First-principles data

r2SCAN run on MgCdO2 (R-3m) finished: unit-cell parameter a = 3.140 Å, unit-cell parameter c = 15.75 Å, calculated density = 6.248 g/cm^3, average nearest-neighbor distance ⟨d_NN⟩ = 2.192 Å, minimum distance from Cd to its nearest neighbors = 2.344 Å, distance from cadmium to the furthest atom in its first coordination sphere = 2.344 Å
r2SCAN run on Pb3Sn3S2Se4 (C2, no. 5), +0.5% isotropic strain within the (010) plane finished: unit-cell parameter a = 7.425 Å, cell length b = 12.93 Å, unit-cell parameter c = 7.422 Å, calculated density = 6.718 g/cm^3, average nearest-neighbor distance ⟨d_NN⟩ = 2.869 Å, minimum distance from S to its nearest neighbors = 2.737 Å
r2SCAN run on Ir3Co2Ti3 (P-62m, no. 189), -1.2% strain applied along the [0001] axis finished: unit-cell parameter a = 6.609 Å, unit-cell parameter c = 2.872 Å, calculated density = 12.81 g/cm^3, average nearest-neighbor distance ⟨d_NN⟩ = 2.507 Å, minimum distance from Ir to its nearest neighbors = 2.581 Å, distance from iridium to the furthest atom in its first coordination sphere = 2.872 Å
r2SCAN run on K3CsH4 (I4/mmm, no. 139) finished: unit-cell parameter a = 5.916 Å, unit-cell parameter c = 11.66 Å, calculated density = 2.068 g/cm^3, average nearest-neighbor distance ⟨d_NN⟩ = 2.847 Å, minimum distance from Cs to its nearest neighbors = 2.958 Å, distance from cesium to the furthest atom in its first coordination sphere = 3.113 Å
r2SCAN run on ZrCaGeO5 (C2/c, no. 15) finished: unit-cell parameter a = 6.841 Å, cell length b = 9.148 Å, unit-cell parameter c = 7.455 Å, calculated density = 4.397 g/cm^3, average nearest-neighbor distance ⟨d_NN⟩ = 1.882 Å, interaxial angle β in the conventional cell = 113.2 °
r2SCAN run on Bi2ZrO5 (Cmc21) finished: unit-cell parameter a = 16.85 Å, cell length b = 5.643 Å, unit-cell parameter c = 5.615 Å, calculated density = 7.332 g/cm^3, average nearest-neighbor distance ⟨d_NN⟩ = 2.043 Å
r2SCAN run on Ti3O (Cmmm, no. 65) finished: unit-cell parameter a = 4.446 Å, cell length b = 8.256 Å, unit-cell parameter c = 2.909 Å, calculated density = 4.963 g/cm^3, average nearest-neighbor distance ⟨d_NN⟩ = 2.086 Å
r2SCAN run on K2O (Pnma, no. 62) finished: unit-cell parameter a = 6.817 Å, cell length b = 4.291 Å, unit-cell parameter c = 8.109 Å, calculated density = 2.638 g/cm^3, average nearest-neighbor distance ⟨d_NN⟩ = 2.663 Å; vs experiment: K2O (CaF2 type, Fm-3m): density = 2.32 g/cm³
r2SCAN run on Zn2Hg2CdTe5 (R3m, no. 160) finished: unit-cell parameter a = 4.509 Å, unit-cell parameter c = 55.52 Å, calculated density = 6.534 g/cm^3, average nearest-neighbor distance ⟨d_NN⟩ = 2.728 Å
r2SCAN+D3(BJ) run on TaS2 (R-3m) finished: unit-cell parameter a = 3.362 Å, unit-cell parameter c = 18.13 Å, calculated density = 6.878 g/cm^3, average nearest-neighbor distance ⟨d_NN⟩ = 2.464 Å, minimum distance from Ta to its nearest neighbors = 2.464 Å, distance from tantalum to the furthest atom in its first coordination sphere = 2.464 Å; vs experiment: TaS2 (phase not stated): density = 6.9 g/cm³
r2SCAN run on half-Heusler SnPtZr finished: unit-cell parameter a = 6.378 Å, calculated density = 10.37 g/cm^3, average nearest-neighbor distance ⟨d_NN⟩ = 2.762 Å
r2SCAN run on In4N2PSb (P3m1, no. 156), -2% isotropic strain within the (0001) plane finished: unit-cell parameter a = 3.846 Å, calculated density = 6.159 g/cm^3, average nearest-neighbor distance ⟨d_NN⟩ = 2.334 Å, minimum distance from In to its nearest neighbors = 2.171 Å, out-of-plane strain ε_⊥ for the (0001) orientation = 1.791 %
r2SCAN run on Hg3ZnSe4 (Amm2, no. 38) finished: unit-cell parameter a = 4.271 Å, cell length b = 10.67 Å, unit-cell parameter c = 10.24 Å, calculated density = 6.994 g/cm^3, average nearest-neighbor distance ⟨d_NN⟩ = 2.561 Å
HSE06 run on high-pressure clinoenstatite (MgSiO3), -1.5% isotropic strain within the (001) plane finished: unit-cell parameter a = 9.285 Å, cell length b = 8.720 Å, unit-cell parameter c = 5.017 Å, calculated density = 3.357 g/cm^3, average nearest-neighbor distance ⟨d_NN⟩ = 1.693 Å, minimum distance from O to its nearest neighbors = 1.582 Å; vs experiment: unstrained MgSiO3 (enstatite, Pbca): density = 3.19 g/cm³ (initial density before shock)
r2SCAN run on Fe4HfSi3 (P4/mmm), -1% biaxial strain in the (001) plane finished: unit-cell parameter a = 3.950 Å, unit-cell parameter c = 5.758 Å, calculated density = 8.985 g/cm^3, average nearest-neighbor distance ⟨d_NN⟩ = 2.412 Å, minimum distance from Fe to its nearest neighbors = 2.378 Å, distance from iron to the furthest atom in its first coordination sphere = 3.108 Å
r2SCAN run on Al2B3As3Sb2 (Imm2, no. 44), under an applied pressure of 8 GPa (remark: doubtful: the k-mesh, or the interpolation on it, may be too coarse) finished: unit-cell parameter a = 3.510 Å, cell length b = 3.674 Å, unit-cell parameter c = 27.33 Å, calculated density = 5.225 g/cm^3, average nearest-neighbor distance ⟨d_NN⟩ = 2.172 Å, distance from aluminum to the furthest atom in its first coordination sphere = 2.549 Å
r2SCAN run on Co3VS4 (P-43m, no. 215) finished: unit-cell parameter a = 5.100 Å, calculated density = 4.457 g/cm^3, average nearest-neighbor distance ⟨d_NN⟩ = 2.200 Å
r2SCAN run on CdMg3O4 (Pmmm, no. 47), +1.5% strain applied along the [100] axis finished: unit-cell parameter a = 3.106 Å, cell length b = 4.359 Å, unit-cell parameter c = 6.198 Å, calculated density = 4.934 g/cm^3, average nearest-neighbor distance ⟨d_NN⟩ = 2.131 Å, minimum distance from Mg to its nearest neighbors = 2.082 Å
r2SCAN+rVV10 run on GaSb3STe5 (R3m, no. 160) finished: unit-cell parameter a = 4.148 Å, unit-cell parameter c = 59.82 Å, calculated density = 6.175 g/cm^3, average nearest-neighbor distance ⟨d_NN⟩ = 2.894 Å, minimum distance from Te to its nearest neighbors = 2.757 Å, distance from tellurium to the furthest atom in its first coordination sphere = 3.177 Å
HSE06 run on rock-salt InN, +1% strain applied along the [111] axis finished: unit-cell parameter a = 4.648 Å, calculated density = 8.523 g/cm^3, average nearest-neighbor distance ⟨d_NN⟩ = 2.324 Å, minimum distance from N to its nearest neighbors = 2.324 Å, distance from nitrogen to the furthest atom in its first coordination sphere = 2.324 Å, mean ε_trans = -0.201 %; vs experiment: unstrained InN (P63mc): density = 6.81 g/cm³ (298 K)
r2SCAN+D3(BJ) run on Hf2TiSe3Te3 (P3m1), at 1 GPa finished: unit-cell parameter a = 3.764 Å, unit-cell parameter c = 19.10 Å, calculated density = 7.262 g/cm^3, average nearest-neighbor distance ⟨d_NN⟩ = 2.714 Å, minimum distance from Hf to its nearest neighbors = 2.643 Å, distance from hafnium to the furthest atom in its first coordination sphere = 2.863 Å
HSE06+D3 run on HP1-SiS2 (P21/c), at 4 GPa finished: unit-cell parameter a = 5.908 Å, cell length b = 7.382 Å, unit-cell parameter c = 5.722 Å, calculated density = 2.545 g/cm^3, average nearest-neighbor distance ⟨d_NN⟩ = 2.109 Å, minimum distance from Si to its nearest neighbors = 2.106 Å; vs experiment: SiS2 (orthorhombic, Ibam) at ambient pressure: density = 2.04 g/cm³
r2SCAN run on L12 Ir3Ti (Pm-3m, no. 221), -2% isotropic strain within the (111) plane finished: unit-cell parameter a = 3.812 Å, calculated density = 18.73 g/cm^3, average nearest-neighbor distance ⟨d_NN⟩ = 2.669 Å, minimum distance from Ir to its nearest neighbors = 2.669 Å, distance from iridium to the furthest atom in its first coordination sphere = 2.722 Å, out-of-plane strain ε_⊥ for the (111) orientation = 0.933 %; vs experiment: unstrained Ir3Ti (L1_2, Pm-3m): a = 3.847 Å
PBEsol run on In2AuNiCu (Cm, no. 8) finished: unit-cell parameter a = 7.522 Å, cell length b = 4.339 Å, unit-cell parameter c = 5.236 Å, calculated density = 10.66 g/cm^3, average nearest-neighbor distance ⟨d_NN⟩ = 2.562 Å, Au–neighbour distance averaged over the 11 closest atoms = 2.821 Å